Simulation summary

Within DFT (PBEsol), InN2Sc in P4/mmm (-2% (001) biaxial strain) (remark: doubtful) is found to have a static dielectric constant of 63.4.